Computed values

PBEsol predicts that Si3GeO8 (R-3) has a B0 of 309 GPa.

CHGNet 0.3.0 (machine-learned potential) predicts that purple plague (Al2Au) has a B0 of 106 GPa.

PBEsol predicts that body-centered cubic Nb has a B0 of 188 GPa. In experiments on it, the bulk modulus is 171.8 GPa (bcc, single crystal).

SevenNet-0 (machine-learned potential) predicts that tetragonal intermetallic RuNiCuAl (P4mm, #99) (remark: doubtful: it relaxed to a cell whose proportions differ from the given one's by over 8%) has a B0 of 177 GPa.

EAM (force field) gives tetragonal intermetallic CoPtCu (I4mm, #107) a B0 of 173 GPa.

PBE gives cubic barium lanthanum niobium oxide (Ba2LaNbO6) (Fm-3m, #225) (lattice fixed to that of Ba2YNbO6) a B0 of 173 GPa.

r2SCAN gives cubic ordered Mg0.75Cd0.25Te (P-43m, #215) a B0 of 38 GPa.

PET-MAD-S 1.6 (machine-learned potential) gives trigonal indium gallium aluminum arsenide (In3Ga2AlAs6) (P3m1, #156) a B0 of 60 GPa.